r2SCAN ΔSCF on r2SCAN+rVV10 geometries predicts that a surface Al atom (bonded to 6 O; 2.0 Å below the adsorbate-free surface's top heavy atom) beside reacted HCl (split into Cl (on Al) and H (on O)) on a-Al2O3 with OH coverage of 7.2 nm⁻² (adsorbate coverage of 0.90 per nm²) (remark: its lab check passed, but had no case like this; one small patch, and a learned potential made the glass; the surface is metastable, as it has a lower form; other products may be lower) has a XPS chemical shift of Al 2p3/2 from the substrate component of 0.83 eV, an Al 2p3/2 XPS shift due to initial-state effects, measured from the substrate's own peak of 0.60 eV and a final-state component of the Al 2p3/2 CLS (referenced to the substrate line) of 0.23 eV.